formula	symmetry	system	method	remark	result
Rh4Cu	I4/m	(110) surface, 12.6 Å film	hybrid DFT (HSE06)	-	mean density of states in a window of roughly ±0.2 eV centred on E_F 0.849 states/eV per atom
MgV5Ru6	-	slab model of the (001) surface, ≈13-Å-thick layer, film plane {110} in the underlying cubic frame, outermost Ru exchanged for Fe	AM05	doubtful	work function Φ 4.26 eV
orthorhombic NbW2MoS8	Imm2	substitutional Sb on the W site, 1 of 4 replaced	PET-OMat-S (machine-learned potential)	doubtful: it includes the strain energy of another functional's geometry	substitutional energy 4.97 eV
(100) tetragonal RbCaCl3 surface	I4/mcm	slab thickness = 11.0 Å	hybrid DFT (HSE06)	-	computed VBM–CBM gap 6.09 eV
tetragonal Mg2CdZnS4	I-42m	substitutional Sb on the Cd site, 1 of 5 replaced	PET-OMat-S (machine-learned potential)	-	substitutional energy 2.47 eV
(11-20) trigonal Ag4CuIn surface	P3m1	slab thickness = 8.8 Å	r2SCAN+D4	-	E_surf 0.96 J/m²
tetragonal Tl2ZnSiTe4	I-42m	neutral Zn vacancy defect, cell size N_atoms = 32	WC	-	computed max. energy gap near E_F 0.463 eV; computed energy separation between the highest filled and lowest empty states 0.000 eV
(10-10) trigonal MgAu2AgAl2 surface	P-3m1	slab thickness = 3.9 Å	BLYP	-	mean density of states in a window of roughly ±0.2 eV centred on E_F 0.332 states/eV per atom
orthorhombic Hf2Zr4Sn2Ge	Amm2	-	DFT (r2SCAN)	-	mean density of states in a window of roughly ±0.4 eV centred on E_F 0.481 states/eV per atom; enthalpy of mixing ΔH_mix from the P-62m end members Hf6Sn2Ge and Zr6Sn2Ge -28.43 meV atom⁻¹
orthorhombic YSc6GaN8	Pmm2	neutral Sc vacancy defect (site 2 of 6), 32-atom supercell, elemental reference states	SevenNet-l3i5+D3(BJ) (machine-learned potential)	-	formation energy E_f 8.68 eV
(0001) rhombohedral Mg6In8Ga surface	R-3	slab thickness = 12.2 Å	WC	doubtful: it includes the strain energy of another functional's geometry	E_surf 0.48 J/m²
ZrCo3B2	R-3m	W substituting for Zr (site 1 of 2), 1 in 6	PET-OMat-S (machine-learned potential)	-	substitutional energy 1.48 eV
SiSO	I212121	-	WC	doubtful: the cell and its end members may not have kept one structure	enthalpy of mixing ΔH_mix from the I-42d end members SiS2 and SiO2 94.59 meV atom⁻¹
orthorhombic TaVCuPtPd12	Immm	-	DFT-PBEsol	-	cell volume per atom 14.4 A^3/atom
(110) cubic IrPtSi surface	F-43m	slab thickness = 6.0 Å	PET-OMAD-S (machine-learned potential)	-	E_surf 2.31 J/m²
Ti6Sn2O	Fm-3m	neutral Sn vacancy, 36-atom cell	DFT (r2SCAN)	-	average outward relaxation of the first-neighbor shell around the defect 0.033 angstrom; maximum change in position of a host atom 0.112 angstrom